First-principles data

Calculations on CuMn3Te4 [P-43m] with r2SCAN yield an E_f of -0.42 eV atom⁻¹.

With r2SCAN, we obtain for the (11-21) surface of AlB2-type CaSi2 [P6/mmm] (remark: perhaps lowered by a distortion) a surface energy σ of 0.47 J/m^2.

With PBEsol, we obtain for Ta4NiC4 [No. 87] a net magnetization of 0.00 μB per atom.

With HSE06, we obtain for In2SiSe [No. 122] a calculated band-gap energy of 1.00 eV.

With r2SCAN+rVV10, we obtain for the (001) face of Fe2Se3S [No. 7] (spin-restricted) (remark: may be polar) a surface energy σ of 1.41 J/m^2.

Calculations on AlSbO4 [P-421m] with HSE06 yield a net magnetization of 0.00 μB per atom.

With r2SCAN+rVV10, we obtain for CsRbCdSiSe4 [No. 15] a modulus of rigidity of 9 GPa and a Young's modulus of elasticity of 23 GPa.

With r2SCAN, we obtain for ZrRhSn [No. 8] an E_f of -0.83 eV atom⁻¹.